Simulation summary

| Crystal | Case | Method | Result |
|---|---|---|---|
| gaseous TiCl(NH2)3⁻ | doublet, anion of: triamidochlorotitanium | ωB97X-D3(BJ) | stockholder (Hirshfeld) charge on Ti 0.32 e; stockholder (Hirshfeld) charge on Cl -0.42 e; lowest Hirshfeld charge on a single amido ligand -0.31 e; most positive Hirshfeld (stockholder) charge on any NH₂ ligand -0.29 e; spin population (Hirshfeld) of the titanium atom 0.90; spin population (Hirshfeld) of the chlorine atom 0.03 |
| gaseous Ti(vinyl)4 | name: tetravinyltitanium | ωB97X-D3(BJ) | stockholder (Hirshfeld) charge on Ti 0.48 e; least positive Hirshfeld charge on one vinyl ligand -0.17 e; most positive Hirshfeld charge on one vinyl ligand -0.11 e |
| gaseous TiF2(NH2)⁺ | singlet, cation of: amidodifluorotitanium | ωB97X-D3(BJ) | stockholder (Hirshfeld) charge on Ti 1.14 e; Hirshfeld atomic charge of each F -0.15 e; Hirshfeld charge on the NH2 ligand 0.16 e |
| gaseous TiCl4 | name: titanium tetrachloride | ωB97X-D3(BJ) | stockholder (Hirshfeld) charge on Ti 0.42 e; Hirshfeld atomic charge of each Cl -0.10 e |
| gaseous TiCl2(OMe)2⁻ | doublet, anion of: dichlorodimethoxotitanium | ωB97X-D3(BJ) | stockholder (Hirshfeld) charge on Ti 0.38 e; Hirshfeld atomic charge of each Cl -0.39 e; net Hirshfeld charge per methoxo group -0.31 e; spin population (Hirshfeld) of the titanium atom 0.90; Hirshfeld spin population ρ<sub>spin</sub> of each Cl 0.04; Hirshfeld spin population on each methoxy ligand 0.01 |
| gaseous Ti(iPr)(OMe)3⁺ | doublet, cation of: isopropyltrimethoxotitanium | ωB97X-D3(BJ) | stockholder (Hirshfeld) charge on Ti 0.69 e; Hirshfeld charge of the iPr ligand 0.44 e; net Hirshfeld charge per methoxo group -0.05 e; spin population (Hirshfeld) of the titanium atom 0.22; Hirshfeld spin population on the isopropyl ligand 0.79; Hirshfeld spin population on each methoxy ligand 0 |
| gaseous TiEtCl⁺ | doublet, cation of: chloro(ethyl)titanium | ωB97X-D3(BJ) | stockholder (Hirshfeld) charge on Ti 0.86 e; Hirshfeld charge of the ethyl ligand 0.22 e; stockholder (Hirshfeld) charge on Cl -0.09 e; spin population (Hirshfeld) of the titanium atom 1.01; ethyl ligand spin population from Hirshfeld analysis -0.02; spin population (Hirshfeld) of the chlorine atom 0.01 |
| gaseous TiO⁻ | doublet, anion of: titanium monoxide | ωB97X-D3(BJ) | stockholder (Hirshfeld) charge on Ti -0.46 e; stockholder (Hirshfeld) charge on O -0.54 e; spin population (Hirshfeld) of the titanium atom 1.05; spin population (Hirshfeld) of the oxygen atom -0.05 |
| gaseous Ti(vinyl)Cl3⁻ | doublet, anion of: trichloro(vinyl)titanium | ωB97X-D3(BJ) | stockholder (Hirshfeld) charge on Ti 0.30 e; sum of Hirshfeld atomic charges over the vinyl group -0.34 e; minimum Hirshfeld charge on a single Cl atom -0.33 e; most positive Hirshfeld charge on a single Cl atom -0.30 e; spin population (Hirshfeld) of the titanium atom 0.88; Hirshfeld spin population of the vinyl group 0.04 |
| gaseous Ti(NMe2)2(OH)2 | name: bis(dimethylamido)dihydroxotitanium | ωB97X-D3(BJ) | stockholder (Hirshfeld) charge on Ti 0.58 e; least positive Hirshfeld partial charge on a dimethylamido (NMe2) ligand -0.10 e; maximum Hirshfeld charge among the dimethylamido ligands -0.07 e; minimum q<sub>Hirshfeld</sub> among the OH ligands -0.21 e; highest Hirshfeld charge on an OH ligand -0.20 e |
| gaseous Ti(NEt2)2⁺ | doublet, rearranged, cation of: bis(diethylamido)titanium | ωB97X-D3(BJ) | stockholder (Hirshfeld) charge on Ti 0.57 e; spin population (Hirshfeld) of the titanium atom 1.00 |
| gaseous TiCl3(OtBu)⁻ | doublet, anion of: (tert-butoxo)trichlorotitanium | ωB97X-D3(BJ) | stockholder (Hirshfeld) charge on Ti 0.33 e; minimum Hirshfeld charge on a single Cl atom -0.35 e; most positive Hirshfeld charge on a single Cl atom -0.34 e; Hirshfeld charge on the tert-butoxide ligand -0.29 e; spin population (Hirshfeld) of the titanium atom 0.89; least positive Hirshfeld spin population of any chlorine atom 0.01 |
| gaseous Ti(SiH3)4 | name: tetrakis(silyl)titanium | ωB97X-D3(BJ) | stockholder (Hirshfeld) charge on Ti 0.28 e; Hirshfeld charge on each silyl ligand -0.07 e |
| gaseous TiCl(NMe2)2⁺ | singlet, cation of: chlorobis(dimethylamido)titanium | ωB97X-D3(BJ) | stockholder (Hirshfeld) charge on Ti 0.74 e; stockholder (Hirshfeld) charge on Cl -0.11 e; least positive Hirshfeld partial charge on a dimethylamido (NMe2) ligand 0.17 e; maximum Hirshfeld charge among the dimethylamido ligands 0.20 e |
| gaseous TiCl2I | name: dichloroiodotitanium | ωB97X-D3(BJ) | stockholder (Hirshfeld) charge on Ti 0.42 e; Hirshfeld atomic charge of each Cl -0.16 e; stockholder (Hirshfeld) charge on I -0.10 e; spin population (Hirshfeld) of the titanium atom 1.01; Hirshfeld spin population ρ<sub>spin</sub> of each Cl 0.00; spin population (Hirshfeld) of the iodine atom -0.01 |
| gaseous TiCp(NMe2)3 | name: (cyclopentadienyl)tris(dimethylamido)titanium | ωB97X-D3(BJ) | stockholder (Hirshfeld) charge on Ti 0.44 e; Hirshfeld (stockholder) charge of coordinated cyclopentadienyl -0.03 e; least positive Hirshfeld partial charge on a dimethylamido (NMe2) ligand -0.15 e; maximum Hirshfeld charge among the dimethylamido ligands -0.12 e |
| gaseous TiCp2Me⁺ | singlet, cation of: bis(cyclopentadienyl)(methyl)titanium | ωB97X-D3(BJ) | stockholder (Hirshfeld) charge on Ti 0.47 e; Hirshfeld charge of each Cp ring 0.29 e; methyl ligand charge (Hirshfeld) -0.05 e |
| gaseous TiF4(AsH3) | name: (arsine)tetrafluorotitanium | ωB97X-D3(BJ) | stockholder (Hirshfeld) charge on Ti 0.69 e; minimum Hirshfeld charge on a single F atom -0.23 e; most positive Hirshfeld charge on a single F atom -0.22 e; Hirshfeld charge on the arsine ligand 0.22 e |
| gaseous TiF2(OH)2⁻ | doublet, anion of: difluorodihydroxotitanium | ωB97X-D3(BJ) | stockholder (Hirshfeld) charge on Ti 0.43 e; Hirshfeld atomic charge of each F -0.37 e; sum of the O and H Hirshfeld charges in each hydroxo ligand -0.34 e; spin population (Hirshfeld) of the titanium atom 0.90; Hirshfeld spin population ρ<sub>spin</sub> of each F 0.02; Hirshfeld spin density on each hydroxide ligand 0.03 |
| gaseous TiCpBr3⁻ | doublet, anion of: tribromo(cyclopentadienyl)titanium | ωB97X-D3(BJ) | stockholder (Hirshfeld) charge on Ti 0.22 e; Hirshfeld (stockholder) charge of coordinated cyclopentadienyl -0.20 e; minimum Hirshfeld charge on a single Br atom -0.35 e; most positive Hirshfeld charge on a single Br atom -0.33 e; spin population (Hirshfeld) of the titanium atom 0.86; Hirshfeld α − β electron population of the cyclopentadienyl ligand 0.04 |
| gaseous TiEt⁺ | triplet, rearranged, cation of: ethyltitanium | ωB97X-D3(BJ) | stockholder (Hirshfeld) charge on Ti 0.93 e; spin population (Hirshfeld) of the titanium atom 1.96 |
| gaseous TiCpH2⁻ | triplet, anion of: (cyclopentadienyl)dihydridotitanium | ωB97X-D3(BJ) | stockholder (Hirshfeld) charge on Ti -0.02 e; Hirshfeld (stockholder) charge of coordinated cyclopentadienyl -0.41 e; Hirshfeld partial charge of each terminal H ligand at the Ti center -0.28 e; spin population (Hirshfeld) of the titanium atom 1.77; Hirshfeld α − β electron population of the cyclopentadienyl ligand 0.20; Hirshfeld spin population on each terminal H atom bonded to the central Ti 0.01 |
| gaseous Ti(allyl)Cl3⁻ | doublet, anion of: (allyl)trichlorotitanium | ωB97X-D3(BJ) | stockholder (Hirshfeld) charge on Ti 0.26 e; stockholder (Hirshfeld) charge of the coordinated allyl -0.24 e; minimum Hirshfeld charge on a single Cl atom -0.35 e; most positive Hirshfeld charge on a single Cl atom -0.33 e; spin population (Hirshfeld) of the titanium atom 0.86; Hirshfeld spin population on the allyl ligand 0.06 |
| gaseous TiCpBr3⁺ | doublet, cation of: tribromo(cyclopentadienyl)titanium | ωB97X-D3(BJ) | stockholder (Hirshfeld) charge on Ti 0.35 e; Hirshfeld (stockholder) charge of coordinated cyclopentadienyl 0.41 e; minimum Hirshfeld charge on a single Br atom -0.01 e; most positive Hirshfeld charge on a single Br atom 0.12 e; spin population (Hirshfeld) of the titanium atom -0.02; Hirshfeld α − β electron population of the cyclopentadienyl ligand 0.02 |